DFT results

compound  space group  system  functional  γ_surf [J/m²]
AlAu₂Ti  No. 225  (110) slab, 6.8-Å-thick slab  EAM (force field)  1.0
In₄IrCa  No. 51  (001) slab, 7.4-Å-thick slab  DFT (r2SCAN)  0.9